transition-state theory with Eckart tunneling on PBE0-D3(BJ)//ωB97X-D3(BJ) run on the gas-phase oxidative addition Pt(CH3)2 + PH3 → PtH(CH3)2(PH2) (remark: the same calculation in ωB97M-V missed its lab check on rates; a lower saddle may exist; needs a change of spin, so may be far slower; may be far slower at low pressure; the pair may be trapped as a complex; a path in another spin may be far faster; strong spin-orbit coupling is left out) finished: log10 of the rate constant in cm³ molecule⁻¹ s⁻¹ (100 °C, triplet path, high-pressure limit) = -25.9, log10 of the rate constant in cm³ molecule⁻¹ s⁻¹ (200 °C, triplet path, high-pressure limit) = -22.9, log10 of the rate constant in cm³ molecule⁻¹ s⁻¹ (300 °C, triplet path, high-pressure limit) = -21.0, log10 of the rate constant in cm³ molecule⁻¹ s⁻¹ (400 °C, triplet path, high-pressure limit) = -19.6
transition-state theory with Eckart tunneling on CCSD(T)//ωB97X-D3(BJ) run on reaction of MoO₂BrI with HI to form MoO₂I₂ and HBr in the gas phase (remark: the same calculation in ωB97M-V missed its lab check on rates; its basis overbinds saddles with such heavy atoms, so the barrier is probably too low) finished: log10 of the rate constant in cm³ molecule⁻¹ s⁻¹ (100 °C, high-pressure limit) = -21.0, log10 of the rate constant in cm³ molecule⁻¹ s⁻¹ (200 °C, high-pressure limit) = -19.4, log10 of the rate constant in cm³ molecule⁻¹ s⁻¹ (300 °C, high-pressure limit) = -18.4, log10 of the rate constant in cm³ molecule⁻¹ s⁻¹ (400 °C, high-pressure limit) = -17.6
transition-state theory with Eckart tunneling on PW6B95-D3(BJ)//ωB97X-D3(BJ) run on insertion reaction HfF₄ + SiHCl → Hf(SiHClF)F₃ in the gas phase (remark: the same calculation in ωB97M-V missed its lab check on rates; in ωB97M-V at 300 °C it's limited by collisions, so only an upper bound; overstated, as the saddle lies below the reactants; may be far slower at low pressure) finished: log10 of the rate constant in cm³ molecule⁻¹ s⁻¹ (100 °C, high-pressure limit) = -9.5, log10 of the rate constant in cm³ molecule⁻¹ s⁻¹ (200 °C, high-pressure limit) = -9.5, log10 of the rate constant in cm³ molecule⁻¹ s⁻¹ (300 °C, high-pressure limit) = -9.4, log10 of the rate constant in cm³ molecule⁻¹ s⁻¹ (400 °C, high-pressure limit) = -9.4
transition-state theory with Eckart tunneling on CCSD(T)//ωB97X-D3(BJ) run on reaction of SiH(CH₃)₃ with HBr to form SiBr(CH₃)₃ and H₂ in the gas phase (remark: the same calculation in ωB97M-V missed its lab check on rates; its basis overbinds saddles with such heavy atoms, so the barrier is probably too low) finished: log10 of the rate constant in cm³ molecule⁻¹ s⁻¹ (100 °C, high-pressure limit) = -31.2, log10 of the rate constant in cm³ molecule⁻¹ s⁻¹ (200 °C, high-pressure limit) = -27.3, log10 of the rate constant in cm³ molecule⁻¹ s⁻¹ (300 °C, high-pressure limit) = -24.7, log10 of the rate constant in cm³ molecule⁻¹ s⁻¹ (400 °C, high-pressure limit) = -22.9